First-principles data

Calculations on GeH3-OH + OH⁻ in water (Ge-O bond cleavage) (3 additional explicit H₂O, etchant at 1 mol L⁻¹, associative reaction path) with PBE0-D3(BJ)/SMD//B3LYP-D4 (remark: this method missed its lab check) yield a Δ‡G at 25 °C (greatest increase from the reactants or any preceding local minimum) of 38.5 kJ mol⁻¹ and a log10(k_Eyring/s⁻¹) per bond at 25 °C with 1 mol/L etchant of 6.0.